{"formula": "AgCuPdSn", "sg": "Pmm2, orthorhombic", "xc": "r²SCAN", "near-Fermi-level density of states (DOS, window half-width ≈ 0.2 eV) [states/eV per atom]": 0.311}